DFT results

We ran rev-vdW-DF2 on rhombohedral Bi ((10-10)-plane biaxial strain: -1%) and found that its electronic density of states near the Fermi level (within about 0.2 eV) is 0.112 states/eV per atom.
We ran PET-OMat-S (machine-learned potential) on W2Cu5Pt7Pd2 in #121 and found that its lowest zone-center optical phonon frequency (negative if imaginary) is 68.15 cm^-1.
When ZnBr3 in #5 is calculated with TASK, the harmonic average of the effective mass of holes over crystal directions is 2.143 m0.
We ran HSE on scheelite-type BaWO4 and found that its mean atomic volume is 17.0 Å^3/atom.
We ran r²SCAN on HfPd2Cu in I4/mmm and found that its ΔHf is -0.66 eV atom⁻¹.
We ran mBEEF on HgZnSeTe in #5 (P1-type order, 50% pairs of dissimilar atoms) (remark: doubtful: it includes the strain energy of another functional's geometry) and found that its ΔHf is -0.40 eV atom⁻¹.
We ran r²SCAN on BaAgLiSe2 in #67 and found that its VRH shear modulus G is 18.47 GPa, its modulus of elasticity (Hill average) is 48.40 GPa, its Voigt-Reuss-Hill Poisson ratio ν_VRH is 0.310, its longitudinal sound velocity vl (polycrystalline) is 3.520 km/s and its transverse elastic wave velocity in the polycrystal is 1.846 km/s.
We ran rev-vdW-DF2 on As2Se5 in #12 and found that its average Se-site bond length (first coordination sphere) is 2.589 angstrom.